First-principles data

Crystal & Space group & System & Functional & Remark & Result \\
\hline
second transition state in the aqueous cleavage of the Ga-O bond of Ga(OH)2(H2O)-OGa(OH)2(H2O) (a cluster model of Ga2O3) by HO2⁻ (keeping its O-O bond) & - & 3 further explicit waters, etchant at 1 mol/L, a path on which the metal first binds the new group; at this point: H transfer & ωB97M-V/SMD//B3LYP-D4 & - & Wiberg bond index (WBI) for the Ga-O bond to the departing group 0.72; net atomic charge of the gallium centre from intrinsic atomic orbitals 1.34 e; IAO charge q(O) of the leaving atom -0.99 e \\
clean TiN(100) vs. a-SiO₂ with 4.1 OH/nm² & - & initial uptake of tricarbonyl(trimethylenemethane)ruthenium after the inhibitor ethanol (100 Pa; a full layer wherever it stays), precursor at 10 Pa & transition-state theory on optB88-vdW//r²SCAN+rVV10 (no better than guessing on published processes) & r2SCAN+rVV10 missed its lab check on sticking probabilities; first steps on ideal surfaces, not a film's selectivity; one patch of a glass that a learned potential made; the limits are for a further step that takes 1 s or no time; the reference surface relaxed to a lower form; the slab has a lower form; this approach missed its lab check on selectivity; uptake on TiN(100) may be too low & lower bound on log10 of the TiN(100):SiO₂ uptake-rate ratio at 250 °C -20.4; lower bound on log10 of the TiN(100):SiO₂ uptake-rate ratio at 350 °C -18.9; log10 of the TiN(100)/SiO₂ uptake rate ratio, upper limit, at 250 °C -18.1; log10 of the TiN(100)/SiO₂ uptake rate ratio, upper limit, at 350 °C -12.7 \\
gas-phase dissociative electron attachment e⁻ + Ru(acac)2(CO)2 → Ru(acac)(CO)2⁻ + acac & - & acac: acetylacetonato & PBE0-D3(BJ)//ωB97X-D3(BJ) & not checked against measurements & thermochemical threshold at 0 K 1.21 eV \\
aqueous half-reaction [Ce(C4H4O6)(H2O)6]²⁺ + e⁻ ⇌ [Ce(C4H4O6)(H2O)6]⁺ & - & ligand, in any protonation state: L-tartrate & PBE0-D3(BJ)/SMD//B3LYP-D4 with no outer waters and a literature proton hydration energy & the same calculation in ωB97M-V/SMD missed its lab check; the method's mean absolute error on like measurements is 0.38 V & standard redox potential (vs. SHE) 1.89 V \\
Pd₂Al₃ & P-3m1, No. 164 & 0.2 at.% excess Al & r²SCAN + transition-state theory with r²SCAN vibrations & this method missed its lab check on diffusion in compounds; a lower path may exist & Ea(Df.u., ⊥ c, 300 °C) for net transport of whole formula units, non-tracer 3.00 eV; log10 of the mass-transport (not tracer) diffusion coefficient of whole formula units in cm²/s at 100 °C in the basal plane -37.8; log10 of the mass-transport (not tracer) diffusion coefficient of whole formula units in cm²/s at 300 °C in the basal plane -25.3; log10 of the mass-transport (not tracer) diffusion coefficient of whole formula units in cm²/s at 400 °C in the basal plane -21.3; pre-exponential factor of the net-transport (non-tracer) diffusion coefficient of whole formula units in the basal plane 10 cm²/s; ΔV* of the net-transport diffusivity of whole formula units (not tracer), in the basal plane -0.05 atomic volumes \\
the gas-phase abstraction InF3 + CH3 → InF2 + CH3F & - & - & PW6B95-D3(BJ)//ωB97X-D3(BJ) & the same calculation in ωB97M-V missed its lab check on activation energies & activation enthalpy at 298 K relative to the separated reactants on the doublet surface 39.5 kJ mol⁻¹ \\
H-terminated Si(110) (apart from the reaction site) & - & band of the torsion of SiH bonded to Si (mixed with the wag of H bonded to two Si; one mode per cell) at the reacting site after the step Si2H5* → SiH* + SiH4(g) (at two bonded surface atoms (Si-Si2H5 and Si-H)), 1.3 nm² cell & DFT (PBEsol) & the product may have lower forms; less sure, as it couples to atoms that were held & vibrational frequency in the harmonic approximation 426 1/cm \\
wurtzite AlN & P63mc & Ca on Al's site next to a vacancy of Al, in the lowest form on its migration path & HSE06 hybrid DFT & the pair may not be bound; not checked against measurements & Ω_rel for q = -4 with EF at the valence-band maximum 19.5 Å3; charge-state -4 relaxation volume, Fermi level pinned to the conduction band edge -8.5 Å3 \\
COOH adsorbed on W(110) & - & - & rev-vdW-DF2 & this method missed its lab check & reaction energy to form it from the gases H₂O, CH₄ and H₂ 0.47 eV \\
α-Al₂O₃(0001), hydroxylated, 15.3 bridging OH groups/nm² & - & reaction O-H* + ZnEt2 → O-ZnEt* + C2H6 (first ligand exchange), 1.37 nm² cell & transition-state theory on ωB97M-V//r²SCAN+rVV10 & r2SCAN+rVV10 missed its lab check on barriers & common logarithm of the rate constant in s⁻¹ for the adsorbed reactant to cross the barrier at 100 °C 2.8; common logarithm of the rate constant in s⁻¹ for the adsorbed reactant to cross the barrier at 200 °C 4.9; common logarithm of the rate constant in s⁻¹ for the adsorbed reactant to cross the barrier at 300 °C 6.3; common logarithm of the rate constant in s⁻¹ for the adsorbed reactant to cross the barrier at 400 °C 7.2 \\
Mo–S divacancy in freestanding monolayer 2H-MoS₂ & - & - & rev-vdW-DF2 & - & thermodynamically stable charge state with the Fermi level at mid-gap 0.00 e \\
amorphous In-Ga-O with In:Ga = 3:1 & - & In atom (bonded to 6 O at 2.13 to 2.45 Å), defect-free, quenched sample 2 & LAK on r²SCAN geometries & such values missed their lab check, which had only other elements; a learned potential made the glass & nuclear quadrupole interaction constant C_Q(¹¹⁵In) -107 MHz \\
H-passivated Ge(111), one H per top Ge & - & reaction Ge-H* + HfCl4 → Ge-HfCl3* + HCl (ligand exchange on a hydrogen-ended surface), 1.25 nm² cell & HSE06-D3(BJ)//r²SCAN+rVV10 & not checked against measurements & binding energy before reaction (negative if bound) -0.66 eV; overall reaction energy, from separated reactants to separated products 0.88 eV; reaction energy to the adsorbed product state, referenced to the separated reactants, before desorption 0.69 eV; desorption energy of the volatile product 0.19 eV \\
bare Ru(0001) & - & surface Ru atom (bonded to 9 Ru, and to Cl of the adsorbate; level with the adsorbate-free surface's top heavy atom; one of 6 alike) beside reacted WCl5 (split into Cl3W (on Ru) and 2 × Cl (on Ru)), coverage 0.99 per nm² & r²SCAN on r²SCAN+rVV10 geometries & other products may be lower & Ru Bader charge (ground state) 0.08 e; final-state partial charge on Ru from Bader analysis, including the charge of the core hole -0.20 e; max–min spread in initial-state Ru 3d5/2 chemical shifts among like atoms 0.12 eV \\
gaseous AlH2(SiH3) & - & name: dihydrido(silyl)aluminium & r²SCAN-D4//ωB97X-D3(BJ) & not checked against measurements & IE_v 9.62 eV; first adiabatic ionization energy 8.75 eV; vertical electron affinity EA_v 0.76 eV; adiabatic EA 1.01 eV; vertical photodetachment energy of the anion 1.57 eV \\
Zn substituting for one Al atom at a depth of 2.1 Å in Al/Co-terminated CoAl(110) & - & - & RPBE on rescaled rev-vdW-DF2 geometries & the same calculation in rev-vdW-DF2 missed its lab check on pure metals; run without spin, though it may be magnetic & substitutional energy of Zn at the Al site (μ_Zn and μ_Al from the pure solids) 1.28 eV; energy of segregation from the corresponding site 4.1 Å deep to this site (negative if favorable) 0.08 eV \\